Calculated properties

Within r²SCAN, Al<sub>2</sub>In<sub>4</sub>N<sub>3</sub>Sb<sub>3</sub> (P3m1, #156) is found to have a ΔE<sub>f</sub> of 0.07 eV atom⁻¹.

Al<sub>2</sub>Cu<sub>2</sub>NiIrTi<sub>2</sub> (P-4m2, #115) was studied in r²SCAN, where its ΔE<sub>f</sub> equals -0.61 eV atom⁻¹.

Within SevenNet-0 (machine-learned potential), CuAu2PdIn (P3m1) is found to have a ΔE<sub>f</sub> of -0.10 eV atom⁻¹.

Within PBEsol, Ti2Tl (I4/mmm) is found to have a ΔE<sub>f</sub> of -0.06 eV atom⁻¹.

CaLiPb (I4/mmm) was studied in PBEsol+D3(BJ) (remark: doubtful: it includes the strain energy of another functional's geometry), where its ΔE<sub>f</sub> equals -0.43 eV atom⁻¹.

Al<sub>2</sub>CS (P-4m2, #115) was studied in PET-OMat-S (machine-learned potential), where its ΔE<sub>f</sub> equals -0.55 eV atom⁻¹.

Mg<sub>2</sub>Ba<sub>2</sub>P<sub>2</sub>O (I4/mmm, #139) was studied in WC (remark: doubtful: it includes the strain energy of another functional's geometry), where its ΔE<sub>f</sub> equals -1.45 eV atom⁻¹.

NiMoSi (Imma, #74) was studied in r²SCAN, where its ΔE<sub>f</sub> equals -0.49 eV atom⁻¹.

Cs2AgInCl6 double perovskite (Fm-3m) was studied in r2SCAN+D3(BJ), where its ΔE<sub>f</sub> equals -1.74 eV atom⁻¹.

Within HSE06, InAl7N5AsP2 (Pm) is found to have a ΔE<sub>f</sub> of -0.70 eV atom⁻¹.

Within PET-OMAD-S (machine-learned potential), Li4Al4SiGe3 (P-43m) is found to have a ΔE<sub>f</sub> of -0.27 eV atom⁻¹.

Within optB88-vdW, Hg<sub>2</sub>Zr<sub>3</sub>Hf (P4mm, #99) is found to have a ΔE<sub>f</sub> of -0.28 eV atom⁻¹.